First-principles data

ωB97X-D3(BJ) gives gaseous SbCl3(SMe2)⁻ (doublet, anion of: trichloro(dimethyl sulfide)antimony) a maximum Cl–Sb–S valence angle of 164 deg.